Calculated properties

* Al2Ti in Immm, on the lattice of Al2Cu: DFT-LDA average DOS within approximately ±0.2 eV of the Fermi level 1.102 states/eV per atom, average vF 2.839 10⁵ m/s